Simulation summary

According to SevenNet-l3i5 (machine-learned potential), ScIn2AlO6 (R3) has a formation energy of -2.37 eV/atom.

At the LDA (VWN) level, ordered Si0.5Ge0.5 (I-4m2) shows a density of states within about 0.2 eV of the Fermi level of 0.381 states/eV per atom and a mean Fermi velocity of 13.16 10⁵ m/s.

According to DFT-PBE, In2TeO (Ima2) has a formation energy of -0.57 eV/atom.

At the DFT-HSE06 level, BiMnSe3 (C2/m) shows a largest spin moment on one atom of 3.695 μB.